{"compound": "reaction Al(CH3)3* → Al(CH3)2* + CH3* on Al-terminated θ-CuAl2(001) precovered with 1.1 iPr-amd per nm²", "system": "1.83 nm² cell, iPr-amd: N,N'-diisopropylacetamidinate", "method": "rev-vdW-DF2", "remark": "this method missed its lab check on clean surfaces' barriers; the clean surface's cell may differ in width", "ΔΔE_TS (covered − clean, each vs. gas phase) [eV]": 0.15}
{"compound": "Ge-Ge bond-breaking step in germanium etching by aqueous F⁻ (cluster model GeH2(GeH3)-GeH3)", "system": "2 more waters included explicitly, 1 mol dm⁻³ etchant, proceeds directly with no adduct", "method": "ωB97M-V/C-PCM//B3LYP-D4", "remark": "this method missed its lab check; ωB97M-V's barriers for Ge and SiGe are far above those from measured etch rates", "activation free energy at 25 °C (largest rise from the reactants or any earlier minimum) [kJ mol⁻¹]": 135.5, "log10 of the reaction rate per bond in 1/s from the Eyring equation at 25 °C with 1 M etchant": -10.9}
{"compound": "4H-silicon carbide", "space_group": "P63mc, No. 186", "system": "V_C-S_C, 4H polytype, charge +2, on the C site with 4 Si at 1.89 Å and the C site with 4 Si at 1.88 to 1.90 Å, atom: S with 4 Si at 2.17 to 2.39 Å, part of the defect", "method": "DFT (r2SCAN)", "ground-state partial charge on sulfur from Bader analysis [e]": -1.53}
{"compound": "wet-etch acid hydrolysis of the Si-C bond of Si(OH)3-C2H5 by H3O⁺ in water (cluster model of a low-κ film as made or after plasma)", "system": "1 M etchant, +3 explicit H2O, dissociative route", "method": "DLPNO-CCSD(T)/CBS//B3LYP-D4 plus ωB97M-V/SMD solvation", "remark": "this method missed its lab check; no saddle was found, so a constrained structure stands in for it; probably too high, as the hydronium must stay beside the bond", "free energy of the second transition state (formation of the Si–O bond) relative to the isolated reactants at 25 °C [kJ mol⁻¹]": 148.2}
{"compound": "rutile magnesium fluoride", "system": "Ir_Mg defect", "method": "DFT (r2SCAN)", "remark": "the spin is unsure", "number of unpaired electrons (q = +2)": 1, "number of unpaired electrons (q = +1)": 0.0, "number of unpaired electrons (q = 0)": 1, "number of unpaired electrons (q = -1)": 2, "number of unpaired electrons (q = -2)": 1, "number of unpaired electrons (q = -3)": 0.0}
{"compound": "amorphous oxide with a metal composition of In:Ga:Zn = 3:1:1", "system": "O atom (bonded to 2 In, 1 Ga and 1 Zn; to 1 In, 1 Ga and 1 Zn without the defect; 3.69 Å from the defect) at an O vacancy holding two H (charge 0; as two H on metals; the missing O was bonded to 1 In and 2 Ga; nearest metals Ga at 2.0 Å, Ga at 2.2 Å, In at 2.7 Å, In at 3.4 Å and In at 3.6 Å)", "method": "DFT (r2SCAN)", "remark": "such values missed their lab check; a learned potential made the glass", "¹⁷O quadrupolar coupling constant C_Q [MHz]": 4.09, "asymmetry ηQ of the quadrupole coupling tensor": 0.52}
{"compound": "a Si dangling bond (backed by two O and one Si) near the interface of SiO2 on Si(110)", "system": "1.4 Å into the amorphous SiO2 from interface 1, total charge 0, reaction: Si• + HF → Si-F + H", "method": "r2SCAN+rVV10", "remark": "one path at one site in one model; the released atom ends up bonded, not free; the climb out of an intermediate well exceeds this barrier; more than one step, with one saddle converged; not checked against measurements", "forward activation energy [eV]": 0.17}
{"compound": "InAs (indium arsenide)", "space_group": "F-43m, No. 216", "system": "(111)[11-2] shear loading, all other σij = 0", "method": "DFT (r2SCAN)", "small-strain shear modulus [GPa]": 22.7}
{"compound": "gaseous LaEt2(OH)", "system": "name: diethyl(hydroxo)lanthanum", "method": "ωB97X-D3(BJ)", "lanthanum–carbon distance (centre to ligand) [Å]": 2.493, "La–O interatomic distance [Å]": 2.187, "C–La–C angle [deg]": 112, "∠C–La–O [deg]": 119}
{"compound": "monoclinic hafnia", "space_group": "P21/c, No. 14", "system": "V_O-La_Hf, lowest-energy configuration for each charge state", "method": "DD-r2SCAN", "remark": "not checked against measurements", "algebraically smallest eigenvalue of Pij, the elastic dipole tensor, in the -1 charge state with EF at the valence-band edge (positive if the crystal expands) [eV]": 5.6, "elastic dipole tensor, middle principal component, q = -1, EF at VBM, positive if the defect expands the lattice [eV]": 15.0, "maximum eigenvalue of the elastic dipole tensor Pij for q = -1 and EF = E_VBM (positive = expansive) [eV]": 22.1}
{"compound": "diffusion of the pair of substitutional W and a vacancy on Ti sites in bulk C54 TiSi2", "method": "DFT (r2SCAN)", "remark": "not checked against measurements", "Em [eV]": 5.61}
{"compound": "otherwise clean GaP(110)", "system": "reaction H2(g) + CH3* → H* + CH4(g) (exchange with a surface group; the molecule's H atom bonds to the surface group's C atom, and the rest of the molecule stays on the surface) at a surface Ga atom, adsorbate on an adjacent P: H, cell area: 1.25 nm²", "method": "HSE06-D3(BJ)//r2SCAN+rVV10", "remark": "not checked against measurements", "barrier height measured from the separated reactants [eV]": 1.23, "E(TS) − E(adsorbed products) [eV]": 1.47}
{"compound": "dication [Co(C3H4N2)(OH)(H2O)4]²⁺ in water", "system": "octahedral, singlet, ligand bound by 1 ring N, protonated at ring N; ligand, in any protonation state: imidazole", "method": "ωB97M-V/SMD//B3LYP-D4 with no outer waters", "partial charge on Co from IAO population analysis [e]": 1.45, "intrinsic atomic orbital charge on the imidazole ligand [e]": 0.33, "q_IAO(OH ligand) [e]": -0.54, "average IAO charge per water ligand [e]": 0.19, "q_IAO(most positive H) [e]": 0.450}
{"compound": "cubic cadmium telluride", "system": "Te_i defect, net charge 0 e", "method": "DFT (r2SCAN)", "average net Bader charge of 2 tellurium atoms at a distance of 4.9 Å from the defect centre [e]": -0.58, "average net Bader charge of 2 cadmium atoms at a distance of 5.3 Å from the defect centre [e]": 0.61, "average net Bader charge of 2 cadmium atoms at a distance of 5.4 Å from the defect centre [e]": 0.60}
{"compound": "Ti (titanium)", "space_group": "P63/mmc, No. 194", "system": "free-standing 1.16 nm thick (0001) film, thickness of 5 atomic planes", "method": "DFT (r2SCAN)", "remark": "magnetic here, unlike the bulk, perhaps spuriously; functionals differ widely on its moments", "DOS at EF [states/(eV atom)]": 0.692}
{"compound": "Zr substituting for Hf at the 180° domain wall on (010) in ferroelectric orthorhombic (Pca2_1) HfO2", "system": "polar layers in register with the tetragonal pattern kept, -2% biaxial strain normal to the polar axis, 0 charge state, defect at non-polar parent-cell coordinates (0, 0, 0), one defect per 52 Å² wall area", "method": "r2SCAN on r2SCAN+rVV10 geometries", "remark": "not checked against measurements", "defect–wall interaction energy, with attraction counted as positive [eV]": 0.037, "absolute energy difference between the two domains [eV]": 0.001}
{"compound": "corundum (aluminum oxide)", "system": "Zn_Al-N_O, charge +1, spin 1/2, about C1 symmetry, nucleus: Zn with 4 O at 1.84 to 2.01 Å and 1 N at 2.22 Å, part of the defect, 2.22 Å from the atom with the most spin", "method": "r2SCAN on HSE06 geometries", "remark": "this charge is never the stable one; the isotropic part lacks core polarization", "isotropic hyperfine coupling constant of ⁶⁷Zn [MHz]": -16.4, "axial component (A∥ − A_iso)/2 of the ⁶⁷Zn hyperfine tensor [MHz]": -3.81}
{"compound": "bond scission of adsorbed CH3CH that gives CH2CH* and H* on iridium (100)", "method": "rev-vdW-DF2", "remark": "this method missed its lab check", "activation barrier relative to the adsorbed reactant [eV]": 0.57}
{"compound": "ordered Ga0.25Al0.75P", "space_group": "P-43m, No. 215", "system": "B_i defect, atomically ordered alloy", "method": "hybrid DFT (HSE06)", "remark": "a lower state may be missing; this method missed its lab check", "highest stable charge state [e]": 3, "lower limit of the stable charge states [e]": -1}
{"compound": "the gas-phase dissociative electron attachment e⁻ + SnMe3(NCO) → SnMe2(NCO)⁻ + CH3", "method": "CCSD(T)//ωB97X-D3(BJ)", "remark": "not checked against measurements", "thermodynamic threshold energy at 0 K [eV]": 0.48}
{"compound": "diffusion of N toward the bulk at the Ni/Si-terminated NiSi(010) surface", "system": "lattice parameters ordered b < a < c, most weakly bound atom from the N adlayer of 5.2 atoms nm⁻² (3 per cell), remaining adatoms untouched on the surface, moving from its lowest-energy site at 0–2.15 Å depth to its lowest-energy site at 2.15–4.3 Å depth", "method": "r2SCAN+rVV10 on rescaled rev-vdW-DF2 geometries", "remark": "not checked against measurements; not the effective barrier, as the route passes a lower minimum that would trap the atom", "saddle-point energy relative to the initial site, ZPE not included [eV]": 1.55}
{"compound": "clean rutile SnO2(110) surface after O → 2 Br exchange at 1.6 O sites per nm²", "system": "reaction O(surface) + 2 HBr(g) → 2 Br(surface) + H2O(g), surface unit cell of 1.29 nm²", "method": "rev-vdW-DF2//r2SCAN+rVV10", "remark": "not checked against measurements; sensitive to the slab's thickness", "integral reaction energy at this coverage, averaged from zero coverage [eV]": -2.24, "incremental reaction energy, averaged from 0.8 per nm² up to this coverage [eV]": -2.26}
{"compound": "diamond (carbon)", "system": "Sb_C defect, charge 0, spin 1/2, about C3v symmetry, nucleus: Sb with 7 C at 1.87 to 2.58 Å, part of the defect and with the most spin", "method": "DD-PBE0 on HSE06 geometries", "remark": "the cell is far too small for this state", "¹²¹Sb nuclear quadrupole coupling constant [MHz]": 43.0, "net spin within the atom's Voronoi cell [electrons]": 0.052}
{"compound": "wurtzite ZnO", "space_group": "P63mc", "system": "Pd on Zn's site, charge +2, spin 1, about C3v symmetry, nucleus: Pd with 5 O at 1.99 to 2.01 Å, part of the defect and with the most spin", "method": "DD-PBE0 on HSE06 geometries", "remark": "transition-metal guests' couplings missed their lab check; the orbital term is left out, and may be large", "Pd-105 anisotropic hf coupling b (A_parallel = a_iso + 2b) [MHz]": 32.2}